- dissociation of SiICH3* into SiCH3* and I* on Si-terminated hexagonal MoSi2(10-11): optB88-vdW//rev-vdW-DF2 (remark: not checked against measurements; the surface itself rearranges) reaction energy relative to isolated adsorbed species, without coadsorbate interactions -0.49 eV
- the reaction HI* + Cl* → HCl* + I* on Ru(0001): optB88-vdW//rev-vdW-DF2 (remark: not checked against measurements) reaction energy relative to isolated adsorbed species, without coadsorbate interactions -0.40 eV